Computed values

## W vacancy in a stack of amorphous HfO2 between W(110) electrodes with 6.2 more O per nm², outermost electrode layer at interface 1, site coordinated by 2 O + 6 W, 8.8×10¹³ cm⁻²
r2SCAN meta-GGA results
remark: one site in one model
shortest W–W interatomic distance across the vacancy: 2.68 Å